Calculations on intermetallic Ag₈CuSn₂ (#12) with PET-OMat-S (machine-learned potential) yield a bulk modulus of 81 GPa.